Computed values

1. SiS2 (P21/c): PBE+D3 m$_h$* (harmonic average over directions) 1.379 m0
2. ScAlSi$_2$O$_7$ (C2): GGA-PBEsol (remark: doubtful) m$_h$* (harmonic average over directions) 2.755 m0